{"compound": "GeSiO4", "space_group": "P21", "system": "B substituting for Si, 1 in 4", "method": "PBE", "total spin magnetic moment of the cell [Bohr magnetons]": 1, "maximum spin magnetic moment on a single atom [Bohr magnetons]": 0.260}
{"compound": "Mg-Li-Au compound Mg3LiAu2", "space_group": "#164", "method": "WC", "remark": "doubtful: it includes the strain energy of another functional's geometry", "formation energy per atom [eV atom⁻¹]": -0.54}
{"compound": "Ti3Ge2Si4", "space_group": "#21", "method": "optB88-vdW", "V/N [Å3/atom]": 15.2}
{"compound": "ScBiSb2Te6", "system": "Ge substituting for Sb (site 1 of 2) in a sheet, 1 in 4", "method": "WC", "calculated width of the largest electronic gap close to EF [eV]": 0.757, "calculated gap between the highest occupied and lowest unoccupied levels [eV]": 0.000}